According to HSE06 on r2SCAN geometries, an O atom (bonded to 1 In, 1 Ga and 2 Zn at 1.90 to 2.17 Å) in a-InGaZnO₄ model prepared by cooling at 270 K/ps (non-defective cell, melt-quench realization 2) (remark: such values missed their lab check; a learned potential made the glass) has a quadrupole coupling C_Q of ¹⁷O of 2.92 MHz.